Calculated properties

## SrO3 (space group Aea2), (100) surface, 11.7 Å film
EV93 results
IP: 3.6 eV

## Co3Ga3Ge (space group R-3m), neutral Co-on-Ga antisite, 28-atom cell, from the pure elements
HSE06 results
remark: doubtful: it includes the strain energy of another functional's geometry
formation energy: -0.1 eV

## ZrSnS2Te2 (space group P3m1), In dopant on a Sn site (In_Sn) (next to 6 S), substitution level 1/8
MS-PBEl results
remark: doubtful: it includes the strain energy of another functional's geometry
ΔE_sub: -0.3 eV

## NaMg2AlSe4 (space group I-42m), (100) surface, 6.3 Å film
BLYP+D3 results
electron affinity χ: 3.2 eV

## Na2AuSn3 (space group P63/mmc), neutral Au antisite on the Na site (Au_Na) (6-fold site), supercell of 24 atoms
r2SCAN results
average outward displacement of the defect's nearest neighbors: -0.082 Å
maximum host-atom displacement: 0.086 Å

## strontium tellurate (space group C2/c)
PBEsol results
lowest zone-center optical phonon frequency (negative if imaginary): 70.09 cm⁻¹
mean clamped-ion dielectric constant: 3.859
zero-frequency electronic refractive index (directional average): 1.964

## IrRhZnGa (space group F-43m)
PBEsol results
density of states N(E) averaged over approximately EF ± 0.4 eV: 0.284 states/eV per atom
polycrystalline shear modulus in the Voigt-Reuss-Hill approximation: 100.4 GPa
VRH-averaged elastic modulus E: 262.9 GPa
C11: 336.0 GPa
C12: 175.7 GPa
C44: 116.8 GPa

## TiVC (110) (space group I41md), 6.4 Å thin film
PBEsol results
E_vac − EF: 4.2 eV

## AgAlSe2O8 (space group C2/m)
r2SCAN results
E_form: -1.2 eV/atom

## MgSn2 (space group P-62m), Au dopant on a Mg site (Au_Mg), substitution level 1/12
SG4 results
remark: doubtful
ΔE_sub: -0.2 eV

## CdSn4Se5 (space group I4), neutral Cd antisite on the Se site (Cd_Se) (next to 2 Cd and 4 Sn), 30 atoms per supercell, pure elements as reference
HSE06 results
remark: doubtful: it includes the strain energy of another functional's geometry
formation energy: 2.4 eV

## CaCu9Cd2, slab cut parallel to the (100) plane, about 8 Å thick, with mercury in place of the outermost cadmium
PBEsol results
E_vac − EF: 4.6 eV

## LaRuSbO6 (space group P312)
r2SCAN results
largest local magnetic moment (spin contribution): 1.307 μ_B

## Ag3CuIn3 (space group P63/mmc)
HSEsol results
remark: doubtful
density of states N(E) averaged over approximately EF ± 0.4 eV: 0.282 states/eV per atom

## CdZnO2 (space group Pna21), (010) surface, 10.3 Å film
HSEsol results
calculated Eg (direct): 2.017 eV

## tin monoxide, N dopant on an O site (N_O) in a sheet, N doping level: 5.56%
PBEsol results
density of states N(E) averaged over approximately EF ± 0.4 eV: 0.159 states/eV per atom

## Ti2WAl (space group P4/mmm), neutral Al vacancy, 32-atom cell
PBEsol results
density of states N(E) averaged over approximately EF ± 0.4 eV: 0.767 states/eV per atom

## TiVZn4 (space group P4/mmm)
PBEsol results
length of lattice vector a: 2.717 Å
c: 11.21 Å
D_calc: 7.229 g/cm^3
mean nearest-neighbour distance: 2.656 Å
shortest interatomic distance d_min: 2.641 Å

## MgZr3Co2 (space group P4/mmm), (101) surface, 8.8 Å film
PBEsol results
net magnetization: 0.1 μB per atom

## Ge5Te6 (space group C2/m), In substituting for Ge (site 2 of 3), 1 in 15
r²SCAN+rVV10 results
density of states N(E) averaged over approximately EF ± 0.4 eV: 0.410 states/eV per atom

## Sc8P3S4 (space group C2/m), neutral Sc vacancy (next to 3 P and 3 S), 30-atom cell, from the pure elements
OFR2 results
remark: doubtful: it includes the strain energy of another functional's geometry
formation energy: 3.0 eV

## In2PAs (11-20) (space group P-6m2), 9.7 Å thin film
r2SCAN results
remark: doubtful
density of states N(E) averaged over approximately EF ± 0.2 eV: 0.351 states/eV per atom

## GaAl7P3As5 (space group Pm), neutral As monovacancy (V_As) (site 4 of 5), 32 atoms per supercell, pure elements as reference
PBEsol results
formation energy: 3.9 eV

## TaSn3S4Se4 (space group P2/m), neutral Se vacancy (next to 3 Sn), 24-atom cell, from the pure elements
MACE-MPA-0 (machine-learned potential) results
remark: doubtful: it includes the strain energy of another functional's geometry
formation energy: 1.3 eV